First-principles data

VMgSi2O6 (R3, rhombohedral) by r²SCAN+U -> maximum local magnetic moment 2.22 Bohr magnetons, magnetization 0.00 T, lowest energy among non-FM spin configurations, referenced to FM -3 meV per magnetic atom
CrCo2Br6 (Pnnm, orthorhombic) by r²SCAN+U+rVV10 -> maximum local magnetic moment 3.54 Bohr magnetons, magnetization 0.00 T, lowest energy among non-FM spin configurations, referenced to FM -38 meV per magnetic atom
K2FeSiO4 (Pc) by r2SCAN meta-GGA -> maximum local magnetic moment 3.27 Bohr magnetons, magnetization 0.00 T, lowest energy among non-FM spin configurations, referenced to FM -1 meV per magnetic atom
CoMnO4H (P2_1/m, monoclinic) by r2SCAN meta-GGA -> maximum local magnetic moment 2.39 Bohr magnetons, magnetization 0.00 T, lowest energy among non-FM spin configurations, referenced to FM -10 meV per magnetic atom
layered double perovskite MnCs4Sb2Cl12 by r²SCAN+U+rVV10 -> maximum local magnetic moment 4.44 Bohr magnetons, magnetization 0.00 T, lowest energy among non-FM spin configurations, referenced to FM -1 meV per magnetic atom
MnNa4OF4 (R3m, rhombohedral) by r2SCAN meta-GGA -> maximum local magnetic moment 3.88 Bohr magnetons, magnetization 0.00 T, lowest energy among non-FM spin configurations, referenced to FM -224 meV per magnetic atom
Fe3MnB (Cmcm, orthorhombic) by r2SCAN meta-GGA -> maximum local magnetic moment 2.82 Bohr magnetons, magnetization 2.21 T, modulus of the electron spin polarization P(E_F) 35 %, lowest energy among non-FM spin configurations, referenced to FM 6 meV per magnetic atom
Co2Li2GeO5 (Cc, monoclinic) by r²SCAN+U -> maximum local magnetic moment 2.43 Bohr magnetons, magnetization 0.00 T, lowest energy among non-FM spin configurations, referenced to FM -26 meV per magnetic atom
Cu2Cs3O3 (I4/mmm, tetragonal) by r2SCAN meta-GGA -> maximum local magnetic moment 0.24 Bohr magnetons, magnetization 0.06 T, modulus of the electron spin polarization P(E_F) 100 %, lowest energy among non-FM spin configurations, referenced to FM 1 meV per magnetic atom
MoK3SbF5 (P-1, triclinic) by r²SCAN+U -> maximum local magnetic moment 1.68 Bohr magnetons, magnetization 0.00 T, lowest energy among non-FM spin configurations, referenced to FM -48 meV per magnetic atom
EuLaO3 (Pnma, orthorhombic) by r2SCAN meta-GGA (remark: the magnetic order is undecided) -> maximum local magnetic moment 5.93 Bohr magnetons, magnetization 0.88 T, lowest energy among non-FM spin configurations, referenced to FM 1 meV per magnetic atom
ReCa3C3 (P6_3/m, hexagonal) by r2SCAN meta-GGA -> maximum local magnetic moment 0.20 Bohr magnetons, magnetization 0.09 T, modulus of the electron spin polarization P(E_F) 82 %, lowest energy among non-FM spin configurations, referenced to FM 12 meV per magnetic atom
ScTi5Cl12 (P1) by r²SCAN+U+rVV10 (remark: the magnetic order is undecided) -> maximum local magnetic moment 1.70 Bohr magnetons, magnetization 0.03 T
A-site-ordered perovskite Fe4Cu3TbO12 by r²SCAN+U (remark: 4f moments left out) -> maximum local magnetic moment 3.90 Bohr magnetons, magnetization 0.00 T, lowest energy among non-FM spin configurations, referenced to FM -199 meV per magnetic atom
SnZn3Mn5Zr (Cm, monoclinic) by r²SCAN+rVV10 -> maximum local magnetic moment 3.77 Bohr magnetons, magnetization 0.00 T, modulus of the electron spin polarization P(E_F) 0.0 %, lowest energy among non-FM spin configurations, referenced to FM -10 meV per magnetic atom
Co2CsAsTe (I4mm, tetragonal) by r2SCAN meta-GGA -> maximum local magnetic moment 1.94 Bohr magnetons, magnetization 0.00 T, modulus of the electron spin polarization P(E_F) 0.0 %, lowest energy among non-FM spin configurations, referenced to FM -9 meV per magnetic atom